| crystal | space group | case | functional | computed Eg [eV] |
|---|---|---|---|---|
| Hf4Se5S3 | Pm | Pm order with 54% unlike pairs | RS-DDH | 1.1 |